Calculated properties

| compound | system | method | remark | core-level Cl 2p3/2 binding energy (from the vacuum level of the adsorbate-free surface, calibrated to one measured line) [eV] |
|---|---|---|---|---|
| monoclinic HfO2(-111) hydroxylated to 2.3 bridged and 2.3 terminal OH groups/nm² | Cl atom (bonded to Ga, and to Hf of the surface; one of 2 alike) of intact adsorbed GaCl3, surface coverage 0.76 nm⁻² | r2SCAN ΔSCF on r2SCAN+rVV10 geometries | its lab check passed, but had no case like this | 204.32 |
| (101)-oriented α-cristobalite SiO2 with 4.9 × 10¹⁴ surface OCH3 groups/cm² | Cl atom (bonded to Hf; one of 4 alike) of intact adsorbed HfCl4, surface coverage 0.61 nm⁻² | HSE06 ΔSCF on r2SCAN+rVV10 geometries | its lab check passed, but had no case like this | 203.01 |